Simulation summary

Q: What does DFT-r2SCAN give for orthorhombic RbPd2PbBi [Cmcm] (spin-restricted)?
A: The volume is 28.5 Å³ per atom.

Q: What does DFT-r2SCAN give for monoclinic PbCN2 (lead cyanamide) [C2/m]?
A: The hole mass in the heaviest direction is 12.01 mₑ, the density-of-states mass of the holes is 2.18 mₑ, the holes' distance to the next band at their edge is 0.26 eV, the holes' least distance to the next band, among the states near their edge is 0.05 eV, the ratio of the heaviest to the lightest hole mass within the layers is 6.2 and the hole mass in the lightest direction within the layers is 0.35 mₑ.